DFT results

* Zn3Hg3Se5Te in P3m1: PET-OMAD-S (machine-learned potential) arithmetic mean of the Voigt and Reuss shear moduli 18.24 GPa, Young's modulus (Voigt–Reuss–Hill average) 48.96 GPa, C<sub>11</sub> 74.78 GPa, C<sub>12</sub> 36.33 GPa, C<sub>13</sub> 37.26 GPa, C<sub>33</sub> 98.02 GPa